PbKCsO₃ (#11) / HSE03 / calculated Eg: 2.57 eV